Computed values

[HSE06@PBE] ZnS in P63mc: calculated band gap = 3.32 eV; vs experiment: ZnS (β, F-43m): band gap = 3.6 eV (0 K)